Calculated properties

At the RPBE level, Ge at the coincidence interface of Mo(110) with β-Si3N4(0001) (one solute atom per 1.05 nm², matched at 15:2 surface cells, rotated by 19.5°, Si3N4 strained by 3.6% and 1.5%) (remark: not checked against measurements; an idealized interface, with no sites tried inside the Si3N4) shows a solute binding energy at the most stable site relative to a substitutional site in bulk Mo, negative if bound of -0.97 eV.